Simulation summary

Compound; Symmetry; Method; Computed E_gap [eV]
K3LiSi4; #62; DFT-r2SCAN; 1.94